DFT results

4H-CSi, substitutional S impurity at the C site, 4H polytype, charge +1, Cs symmetry, atom: the defect's S, with 4 Si as neighbours
functional: r2SCAN
on-site force constant along the stiffest axis (all other atoms fixed): 20.1 eV/Å²
on-site force constant along the intermediate principal axis (all other atoms fixed): 20.0 eV/Å²
minimum principal value of the onsite force-constant tensor Φii (all other atoms clamped): 14.7 eV/Å²